1. OH-terminated amorphous SiO2 (4.1 OH nm⁻²), Si atom (in a molecule with no bond to the surface; bonded to 3 O and C) of intact adsorbed SiPh(OMe)3, coverage 0.69 per nm²: r2SCAN+rVV10 (remark: one small patch, and a learned potential made the glass; the surface is metastable, as it has a lower form) shortest bond length Si-O 1.62 Å, longest bond length Si-O 1.65 Å, bond length Si-C 1.83 Å, height above the adsorbate-free surface's top heavy atom 1.0 Å